Computed values

[SevenNet-l3i5 (machine-learned potential)] tetragonal Pd6FeMg (P4/mmm): mean atomic volume = 15.1 Å3/atom
[GGA-PBEsol] tetragonal Cd2SiGeP4 (I-4): mean atomic volume = 21.5 Å3/atom